Computed values

Calculations on ZrHf3Ba6O14 (Amm2) with HSE06 (remark: doubtful: it includes the strain energy of another functional's geometry) yield an energy of mixing from Ba3Hf2O7 and Ba3Zr2O7 in the I4/mmm structure of 0.139 meV/atom.